DFT results

Mg3NiAl3Si2 (space group P-62m) | r2SCAN | real relative permittivity (n² − k²) at 633 nm: 3.7 | Im(ε) at 633 nm: 38
Ni2AgGa2 (space group P4/mbm) | r2SCAN | real relative permittivity (n² − k²) at 633 nm: 3.4 | Im(ε) at 633 nm: 16